Simulation summary

We ran ωB97X-D3(BJ) on gaseous SiMe3(hfac)⁺ (doublet, in loosely held pieces, cation of: (hexafluoroacetylacetonato)trimethylsilane) and found that its Hirshfeld partial charge on silicon is 0.56 e and its Hirshfeld spin population ρ_spin(Si) is 0.05.